First-principles data

Compound; Symmetry; System; Theory; Remark; Result
single Ti atom adsorbed on the Se side of free-standing 2H Janus WSSe monolayer; -; -; rev-vdW-DF2; such values missed their lab check; "(2+/1+) thermodynamic transition level above the valence band edge -0.38 eV; (2+/1+) thermodynamic transition level below the conduction band edge 2.13 eV; vacuum-aligned ε(+2/+1) -6.02 eV"
bixbyite In₂O₃; -; sulfur dopant on an oxygen site (S(O)), charge +3, spin 1/2, about C1 symmetry, nucleus: O with 1 S at 1.59 Å and 2 In at 2.42 to 2.44 Å, 1.59 Å from the atom with the most spin; r²SCAN on HSE06 geometries; this charge is never the stable one; "¹⁷O C_Q -9.28 MHz; integrated spin magnetization in the atom's Voronoi volume 0.204 electrons"
InGaZnO4; P2/m; Si on Ga's site next to interstitial O, Ga and Zn ordered in rows, charge +1, C1 but nearly Cs symmetry, local vibrational mode: the 4th highest of 4, mainly a stretch of Si-O; r²SCAN; -; "fraction of the mode's kinetic energy on an O atom 1.69 Å from the defect's Si (larger fraction of 2 such atoms) 0.24; mode kinetic energy fraction on O at 1.71 Å from the defect's Si 0.22; fraction of the mode's kinetic energy on an O atom 1.69 Å from the defect's Si (smaller fraction of 2 such atoms) 0.21; proportion of the vibrational mode's kinetic energy localised on the oxygen of the defect 0.19; mode kinetic energy fraction on O at 1.81 Å from the defect's Si 0.07; proportion of the vibrational mode's kinetic energy localised on the silicon of the defect 0.03"
SiPh(OMe)3 adsorbed on amorphous Si2N2O with 1.7 NH2, 3.4 OH and 3.4 NH per nm²; -; adsorbed as the whole molecule, 0.85 per square nanometre; r²SCAN+rVV10; "one small patch, and a learned potential made the glass; the surface is metastable, as it has a lower form"; "shortest H···O hydrogen-bond distance (surface O-H donor) 1.88 Å; largest Δd(Si-O) on adsorption 0.018 Å; largest Δd(C-O) on adsorption 0.018 Å"
bare Mo(110); -; "reaction [C6H17N2Si]* + HfCl4 → Cl* + [C6H17N2Si]HfCl3* at a full inhibitor layer of bis(dimethylamino)dimethylsilane (bound by SiMe2(NMe2)2 → SiC6H17N2* + ½ H2; 2.0 per nm²), 1.54 nm² cell"; r²SCAN+rVV10; an unconfirmed saddle; "d_TS(Hf–N), reacting atoms 2.19 Å; d_TS(Hf–Cl), reacting atoms 3.19 Å; d_TS(Cl–Mo), reacting atoms 2.63 Å"
bond-breaking step that turns adsorbed RhCl(CO)₂ into adsorbed Rh(CO)₂ plus chlorine adatom on Al/Rh-terminated RhAl(110); -; -; harmonic transition-state theory on rev-vdW-DF2; "this method missed its lab check on barriers; it probably has a faster way to split; no saddle was found on the path"; "log10 of the forward rate constant in s⁻¹ at 200 °C 12.1; log10 of the forward rate constant in s⁻¹ at 300 °C 12.4; log10 of the forward rate constant in s⁻¹ at 400 °C 12.7; 300 °C reverse rate constant per site at unit coverages, log10(k/s⁻¹) 5.6; log10 of the reactive sticking probability at 300 °C 0.0"
In on Hf's site near the interface of amorphous HfO2 on amorphous InGaZn4O7; -; 5.8 Å into the amorphous HfO2 from interface 1, at a site bonded to 7 O, Fermi level at the VBM of amorphous InGaZn4O7, against tetragonal In and hcp Hf; HSE06; "one site in one model; a hybrid's energy for a metal is a doubtful reference; not checked against measurements"; formation energy (q = -1) 8.65 eV
Hf/N-terminated HfN(100) with adsorbed HfNF; -; -; rev-vdW-DF2; -; "net QTAIM charge on the adsorbate -0.96 e; work function change upon adsorption at one adsorbate per 1.03 nm² 0.71 eV; maximum harmonic vibrational wavenumber of the adsorbate 735 cm⁻¹"
gaseous SiFCl3; -; name: trichlorofluorosilane; CCSD(T)//ωB97X-D3(BJ); not checked against measurements; vertical detachment energy (VDE) of the anion 2.73 eV
cubic Sc2O3; Ia-3; F on O's site, charge +1, atom: O with 4 Sc at 2.02 to 2.18 Å, 4.2 Å from the defect; r²SCAN ΔSCF; such values missed their lab check; "binding-energy shift of the O 1s photoemission peak from its position in the defect-free material 0.43 eV; initial-state contribution to the O 1s core-level shift relative to the perfect crystal 0.39 eV; screening contribution to the O 1s binding-energy shift with respect to the pristine crystal 0.04 eV"
Si; -; complex formed by a substitutional carbon dopant and a substitutional tin dopant (C(Si)–Sn(Si)), charge 0, C3v symmetry, local vibrational mode: the 2nd highest of 2; r²SCAN; -; change in harmonic wavenumber when the defect's carbon-12 atom is replaced by carbon-13 -16.1 cm⁻¹
α-cristobalite SiO₂(101), θ(F) = 4.9 nm⁻²; -; ligand transfer F* + Si(CH3)4 → CH3* + SiF(CH3)3, which hands CH3 to a top Si atom (originally bonded to 3 O and 1 F), 1.63 nm² slab cell; rev-vdW-DF2//r²SCAN+rVV10; r2SCAN+rVV10 missed its lab check on barriers; "activation energy E_a, referenced to the adsorbed state 2.45 eV; ΔE_TS (relative to the separated reactants) 2.16 eV; barrier for the reverse step, starting from the adsorbed products 2.77 eV; overall energy barrier, desorption included (largest energy rise from any state to any later state) 2.45 eV"
unsupported (110) nanosheet comprising 8 cationic layers of m-ZrO₂ (P21/c); -; 3 HF(ads) per side per cell, cell area 39 Å²; r²SCAN on r²SCAN+rVV10 geometries; not checked against measurements; "surface energy γ (mean of both faces, relative to the crystal and free HF at 0 K) -0.97 J/m2; energy with respect to the bulk monoclinic (P21/c) phase and isolated HF at 0 K -291.1 meV per cation; ΔE per adsorbed HF with respect to the clean film (negative when adsorption is favored) -1.972 eV"
Yb-doped wurtzite AlN with Yb on 16.7% of cation sites; -; stress-free, single Al₄₀Yb₈N₄₈ special quasirandom structure, collective polarization reversal through the hexagonal-BN-like intermediate; r²SCAN; "the same calculation in r2SCAN+rVV10 missed its lab check; real films switch at far lower fields"; "ideal coercive field from the steepest point of the switching energy profile, forward 26.9 MV/cm; intrinsic coercive field from the maximum slope of the switching path, backward 26.7 MV/cm"
amorphous phase of In-Ga-Zn-O with 2:2:1 cation stoichiometry; -; "O atom (bonded to 1 In, 2 Ga and 1 Zn; 2.87 Å from the defect) at interstitial H (charge +1; as a hydroxyl; nearest metals In at 2.3 Å, In at 2.6 Å, In at 2.7 Å, In at 2.7 Å and Ga at 3.0 Å)"; r²SCAN; "not checked against measurements; a learned potential made the glass; includes a lasting rearrangement of the glass; without the cell's charged background, about 0.2 eV higher per unit of positive charge; with the core hole its sign may differ"; "O 1s XPS binding energy shift (initial-state approximation) referenced to the mean of all O sites in the defect-free film 0.82 eV; initial-state contribution to the O 1s binding energy shift, referenced to the same atom with no defect present 0.08 eV"
amorphous In-Ga mixed oxide with a molar In-to-Ga ratio of 1:1; -; "O atom (bonded to 1 In and 2 Ga; 2.81 Å from the defect) at an O vacancy (charge +2; the missing O was bonded to 2 In and 1 Ga; nearest metals In at 2.1 Å, In at 2.4 Å, Ga at 2.6 Å, Ga at 3.6 Å and In at 3.7 Å)"; HSE06 on r²SCAN geometries; "such values missed their lab check; a learned potential made the glass; includes a lasting rearrangement of the glass"; ¹⁷O QCC (C_Q) 6.60 MHz
amorphous In-Zn oxide (In:Zn = 1:3); -; "O atom (bonded to 3 Zn; to 4 Zn without the defect; 1.59 Å from the defect) at interstitial H (charge +1; as a hydroxyl; nearest metals Zn at 2.3 Å, In at 2.5 Å, Zn at 2.7 Å, Zn at 2.7 Å and Zn at 2.8 Å)"; r²SCAN; "such values missed their lab check; a learned potential made the glass; includes a lasting rearrangement of the glass; the sign means little, as η is near 1"; "¹⁷O QCC (C_Q) 1.89 MHz; quadrupole asymmetry parameter η 0.98"
CHCHC(O)CHCCHC* fragmentation step giving CCHCCHCO* + C₂H₂* on an Ni(111) slab; -; -; rev-vdW-DF2; -; "C···C distance in the TS, breaking bond 1.92 Å; imaginary frequency of the transition state (magnitude, rigid slab) 384 cm⁻¹; transition-state net Bader charge of the adsorbate -1.50 e; E_ZPE(TS) − E_ZPE(IS) -0.05 eV"
monoclinic HfO2; P21/c; F on O's site next to interstitial H, on the O site with 3 Hf neighbours at a mean 2.08 Å, net spin 0 μB at charge +2 and 1 μB at charge +1; HSE06; "one charge is never the lowest (negative U); the pair isn't bound at some charges; the host also self-traps holes; such values missed their lab check"; photoluminescence linewidth at 0 K for recombination of a valence-band hole with the defect in charge state +1 0.54 eV
NiAs-type RhTe; -; (0001) surface orientation, in-plane transport direction orthogonal to [112̄0], no grain boundaries, purely diffuse surface scattering; r²SCAN + a Boltzmann size-effect model; "not checked against measurements; its bulk resistivity comes from a calculation that missed its lab check"; "electrical resistivity as a 5 nm thin film at 295 K 47.4 μΩ·cm; electrical resistivity as a 10 nm thin film at 295 K 37.0 μΩ·cm; electrical resistivity as a 20 nm thin film at 295 K 32.1 μΩ·cm"
gas-phase dissociative electron attachment e⁻ + SnEt3 → SnEt2 + C2H5⁻; -; -; B2GP-PLYP-D3(BJ)//ωB97X-D3(BJ); not checked against measurements; reaction threshold energy from thermochemistry at 0 K 1.81 eV
aqueous cleavage of the Si-Si bond of Si(SiH3)(PH2)(OH)-SiH3 (a cluster model of silicon with phosphorus) by HF2⁻; -; with 3 extra explicit water molecules and 1 M etchant, via an associative route; LC-ωPBE-D3(BJ)/SMD//B3LYP-D4; "this method missed its lab check; the change with temperature is unreliable"; log10 of the pseudo-first-order Eyring rate constant per bond in s⁻¹ at 80 °C and 1 mol/L etchant -3.0
CHCC* dissociation to CH* and C2* on Si-precovered, Si-terminated CoSi₂(111) (16.1 added atoms/nm²); -; slab cell with a surface area of 1.12 nm²; r²SCAN+rVV10//rev-vdW-DF2; "the same calculation in rev-vdW-DF2 missed its lab check on clean surfaces' barriers; the barrier may be too high, as the path starts above the reactants' lowest state; the surface itself rearranges"; "intrinsic activation energy of the surface step, from the adsorbed reactant 2.56 eV; change in transition-state energy from the clean surface, with both energies relative to the gas 1.92 eV"
gaseous Cu(hfac)⁺; -; doublet, cation of: (hexafluoroacetylacetonato)copper; ωB97X-D3(BJ); -; "central atom–ligand distance d(Cu–O) 1.820 Å; θ(O–Cu–O) 101 degrees"
Mn-doped m-Hf₀.₅Zr₀.₅O₂ (P21/c), 3.12 cat% Mn, with 1.56% compensating O vacancies; -; zero stress, one Zr₁₆Hf₁₅MnO₆₃ special quasirandom structure (SQS); r²SCAN+rVV10; -; "average Z*_Born(Mn) 2.42 e; average Z*_Born(Hf) 5.16 e; average Z*_Born(Zr) 5.24 e; average Z*_Born(O) -2.60 e"
gaseous Ru(CH3NC(CH2)NCH3)(Me-amd)(CO)2; -; Me-amd: N,N'-dimethylacetamidinate; ωB97M-V//ωB97X-D3(BJ); -; ground-state spin multiplicity 2
the gas-phase reaction Mo2O2F8 → 2 MoOF4; -; -; ωB97M-V//PBE0-D3(BJ); not checked against measurements; reaction enthalpy for dissociation at 298 K 57.0 kJ mol⁻¹
OH-terminated amorphous TiO₂ (4.1 OH nm⁻²); -; "reaction MoCl5 → MoCl4* + Cl* at a full inhibitor layer of (dimethylamino)trimethylsilane (bound by SiMe3(NMe2) + H* → SiC3H9* + C2H7N; 3.4 per nm²), in-plane cell area 1.46 nm²"; optB88-vdW//r²SCAN+rVV10; "not checked against measurements; from a constrained structure, not a true saddle; one patch of a glass that a learned potential made; the top may be a constrained point on the way into the layer"; "saddle-point energy relative to the isolated reactants -0.08 eV; TS energy on the inhibited surface relative to that on the uninhibited surface, each at its best site 1.22 eV"
AlF₂I_ads → AlFI_ads + F_ads on aluminum-terminated Al₃Ta(110); -; -; harmonic transition-state theory on rev-vdW-DF2; this method missed its lab check on barriers; "log10 of the forward rate constant in s⁻¹ at 200 °C 5.2; log10 of the forward rate constant in s⁻¹ at 300 °C 6.6; log10 of the forward rate constant in s⁻¹ at 400 °C 7.5; 300 °C reverse rate constant per site at unit coverages, log10(k/s⁻¹) 12.8; log10 of the reactive sticking probability at 300 °C 0.0"
the gas-phase dissociation C5F10O⁺ → (CF3)2CFC(O)CF2⁺ + F; -; parent molecule: perfluoro(3-methyl-2-butanone); ωB97M-V//ωB97X-D3(BJ); not checked against measurements; 0 K dissociation energy 2.89 eV
amorphous CaMgSi2O6; -; reaction Mg-O + H2O → Mg-OH + H-O of one molecule with one Mg-O bond, at one 1.91 Å bond picked as typical, with the attacked Mg bonded to 4 O, and the leaving O to 1 Si, 1 Mg and 1 Ca at angles of 98° and 142° to the bond; r²SCAN+rVV10; "this method missed its lab check on reaction energies; a learned potential made the glass; other bonds change too; the search is unsure in glasses with a metal; the attacked bond doesn't fully break"; "Gibbs free energy of reaction at 25 °C with each gas at 1 bar 1.18 eV; Gibbs free energy of reaction at 400 °C with each gas at 1 bar 1.83 eV; Gibbs free energy of reaction at 900 °C with each gas at 1 bar 2.66 eV"
amorphous In-Zn mixed oxide with a molar In-to-Zn ratio of 1:2; -; "In atom (neighbours O at 2.06, 2.13, 2.14, 2.19 and 2.20 Å; nearest metal Zn at 2.92 Å; 3.22 Å from the defect) at an O vacancy (charge +1; the missing O was bonded to 1 In and 3 Zn; nearest metals Zn at 1.7 Å, In at 1.8 Å, Zn at 2.2 Å, Zn at 2.7 Å and In at 3.2 Å)"; r²SCAN; "not checked against measurements; a learned potential made the glass; it may ionize in a larger cell; this method's Ga and In couplings were 30 to 70% too small in two measured radicals; the isotropic part lacks core polarization; this form is never the stable one in HSE06"; "a_iso(¹¹⁵In) 201 MHz; principal value of A(¹¹⁵In) with the smallest magnitude 196 MHz; intermediate-magnitude principal value of the ¹¹⁵In hyperfine tensor 197 MHz; ¹¹⁵In hyperfine interaction along the principal axis of strongest coupling 208 MHz"